DFT results

A (001) slab of Pt<sub>4</sub>Ag (No. 12) (6.0 Å film) was studied in r²SCAN+rVV10, where its calculated bandgap energy equals 0.00 eV.

Within LDA, the (11-20) surface of SrMgZn2Ge2 (P-3m1) (8.6 Å film) (remark: doubtful: it includes the strain energy of another functional's geometry) is found to have an E<sub>surf</sub> of 0.90 J/m^2.

A (11-20) slab of MnFe<sub>4</sub>Co (No. 156) (3.6 Å film) was studied in PBEsol+DMFT (remark: doubtful: the cells may differ in a second way, such as a distortion that only some of them made, so their differences needn't come from the stated change), where its largest lasting magnetic moment of any d shell in the paramagnetic regime equals 1.776 μB.

Within r2SCAN, CoNi (No. 164) is found to have an electronic DOS in a window of about ±0.2 eV centered on the Fermi energy of 0.760 states/eV per atom, a Fermi velocity averaged over the Fermi surface of 3.843 10⁵ m/s, a spin polarization around the Fermi energy of -65.22 % and a maximum site-projected spin moment of 1.867 μB. When CoNi (Fm-3m) is measured, the ordered moment is 1.8 μB (for Co, neutron diffraction).

Within r2SCAN, YAlGe (No. 139) is found to have a lattice parameter a of 4.117 Å and a c lattice constant of 14.37 Å.

Within PBEsol, Bi substituting for Si in SiWO5 (C2/c) (1 in 4) is found to have a calculated width of the largest electronic gap close to E<sub>F</sub> of 1.827 eV and a calculated energy of the lowest unoccupied state relative to the highest occupied state of 0.000 eV.

P substituting for O (P<sub>O</sub>) (site 2 of 3) in ScAu<sub>3</sub>O<sub>6</sub> (No. 2) (8.33% P) was studied in r2SCAN, where its lattice parameter a equals 4.428 Å, its lattice parameter b equals 5.766 Å, its c lattice constant equals 5.881 Å, its average of the 3 shortest interatomic distances from the doping site equals 2.039 Å and its lattice volume change on a per-atom basis equals 4.174 %.

Ag substituting for Au (Ag<sub>Au</sub>) in Pd<sub>2</sub>NiAu (No. 123) (25% Ag) was studied in r²SCAN-L, where its electronic DOS in a window of about ±0.4 eV centered on the Fermi energy equals 0.890 states/eV per atom, its spin polarization around the Fermi energy equals -58.72 %, its net spin magnetization integrated over the cell equals 5.722 μB and its maximum site-projected spin moment equals 0.956 μB.

Within r2SCAN, a (110) slab of Cs<sub>2</sub>TcBr<sub>6</sub> (No. 225) (7.4 Å film) is found to have a nearest-neighbor distance averaged over all atoms of 2.769 Å, a separation of the film's two opposite outermost atomic planes of 7.134 Å and a minimum distance between any two atoms of 2.487 Å.

Within PBEsol, a (10-10) slab of Ru<sub>3</sub>Ir (No. 194) (9.3 Å film) is found to have an electron work function of 5.17 eV.

Within r2SCAN, SrScAgTe<sub>3</sub> (No. 63) is found to have a hole effective mass m<sub>h</sub>* harmonically averaged over directions of 0.306 m_e.

Within PBEsol, a neutral vacancy on the O sublattice (V<sub>O</sub>) (next to 2 Cd and 4 Mg) in MgCdZnO<sub>3</sub> (No. 10) (24-atom cell, from the pure elements) is found to have an energy of formation of 4.10 eV.

A (001) slab of Ir<sub>2</sub>Ni (No. 71) (11.7 Å film) was studied in rev-vdW-DF2, where its calculated bandgap energy equals 0.00 eV.

Mg<sub>7</sub>BiTe<sub>8</sub> (No. 115) (far pair) was studied in MS-B86bl, where its calculated width of the largest electronic gap close to E<sub>F</sub> equals 1.268 eV and its calculated energy of the lowest unoccupied state relative to the highest occupied state equals 0.000 eV.

ordered CdS<sub>0.25</sub>Te<sub>0.75</sub> (No. 8) was studied in PBEsol, where its average volume per atom equals 31.4 Å^3/atom.

The (110) surface of MgNi2Al (Fm-3m) (6.2 Å film) was studied in LDA, where its electron work function equals 4.24 eV.